Formula, Space group, Case, Theory, Result
triclinic Ta₂W₃S₈Se₂, "P1, #1", "vanadium-for-Ta substitution (site 2 of 2), 1 of 4 replaced", N12, density of states within about 0.4 eV of the Fermi energy 0.286 states/eV per atom
orthorhombic intermetallic La₂PtAuZn₄, "Amm2, #38", "neutral V_Au, 32 atoms per supercell", r2SCAN+SOC, density of states within about 0.4 eV of the Fermi energy 0.535 states/eV per atom
tetragonal intermetallic WZnAl₂, "I4̄m2, #119", -, HSE06, density of states within about 0.4 eV of the Fermi energy 0.123 states/eV per atom
orthorhombic titanium tin sulfide TiSnS₄, "Pnc2, #30", "In_Sn, 1 of 4 replaced", PBEsol, density of states within about 0.4 eV of the Fermi energy 0.366 states/eV per atom
tetragonal iron gallium nitride Fe₆Ga₂N, "P4/mmm, #123", "Mn_Fe (12-fold site), 1 of 24 replaced", r2SCAN+rVV10, density of states within about 0.4 eV of the Fermi energy 0.580 states/eV per atom; degree of spin polarisation around EF -48.44 %; cell spin magnetic moment 60.52 Bohr magnetons; maximum local spin moment 3.333 Bohr magnetons
monoclinic strontium nickel germanide Sr₂NiGe₂, "C2/m, #12", -, HISS, density of states within about 0.4 eV of the Fermi energy 0.458 states/eV per atom
rhombohedral SnPbSi₄CGe₅, "R3, #146", -, PBEsol, density of states within about 0.4 eV of the Fermi energy 0.221 states/eV per atom
tetragonal titanium palladium nickel germanide TiPdNi₂Ge₂, "P4mm, #99", "As_Ge (next to 4 Ni, 4 Pd and 1 Ti), 1 of 8 replaced", HSE06, density of states within about 0.4 eV of the Fermi energy 0.322 states/eV per atom; degree of spin polarisation around EF 1.19 %; cell spin magnetic moment 7.412 Bohr magnetons; maximum local spin moment 0.863 Bohr magnetons
Co4PdSe8, I-4m2, "Zn substituting for Co, 1 in 8", r²SCAN, density of states within about 0.4 eV of the Fermi energy 0.555 states/eV per atom
cubic magnesium scandium nitride Mg₂Sc₆N, "Fm3̄m, #225", "neutral Scᵢ, 36 atoms per supercell", HSE06, density of states within about 0.4 eV of the Fermi energy 0.722 states/eV per atom
trigonal intermetallic Ni₄Ag₃In₃, "P3̄m1, #164", -, SCAN+rVV10, density of states within about 0.4 eV of the Fermi energy 0.558 states/eV per atom
tetragonal intermetallic CaZn₂Al₂, "P4/nmm, #129", -, rMS-RPBEl, density of states within about 0.4 eV of the Fermi energy 0.334 states/eV per atom